Calculated properties

1. wurtzite AlN in P6₃mc, (Zr_Al + Nᵢ) complex, charge +1, spin 1/2, about C1 symmetry, nucleus: N with 1 N at 1.34 Å, 1 Al at 1.79 Å and 1 Zr at 2.06 Å, part of the defect and with the most spin: r2SCAN on HSE06 geometries quadrupolar coupling constant C_Q for nitrogen-14 -4.09 MHz, net spin within the atom's Voronoi cell 0.565 electrons